DFT results

When an O atom (in a molecule with no bond to the surface; bonded to H and C; donating an H bond to O) of intact adsorbed CF3COOH on amorphous SiO₂ with 4.1 OH groups/nm² (coverage 0.69 × 10¹⁴ cm⁻²) is calculated with PBEsol ΔSCF on r2SCAN+rVV10 geometries (remark: its lab check passed, but had no case like this; one small patch, and a learned potential made the glass; the surface is metastable, as it has a lower form), the O 1s BE (vs. E_vac of the adsorbate-free surface, one-point calibration to experiment) is 540.00 eV and the O 1s binding energy shift relative to the substrate peak is 1.84 eV.